Simulation summary

1. [Au(C3H4N2)2(H2O)2]3+ (solvent: water), square planar, singlet, ligand bound by 2 ring N, protonated at ring N ×2; ligand, in any protonation state: imidazole: B3LYP-D4/C-PCM with 12 explicit outer waters ⟨r(Au–N_ring)⟩ 1.994 Å, mean bond length ⟨Au–Ow⟩ 2.022 Å, number of hydrogen bonds donated to outer-sphere water molecules 6, number of H-bonds accepted from outer-shell waters 0.00